crystal, symmetry, functional, result
high-temperature Ta₃LiO₈, Pmma, HSE06, theoretical lowest direct bandgap 4.46 eV; theoretical band gap including spin-orbit coupling 3.86 eV; theoretical lowest direct bandgap including spin-orbit interaction 4.42 eV
CrW₃V₂, Cmmm, r2SCAN, C_abs/V of a small sphere in water (400–700 nm) 10 μm²/μm³; C_abs/V of a small sphere in water (700–1350 nm) 4.4 μm²/μm³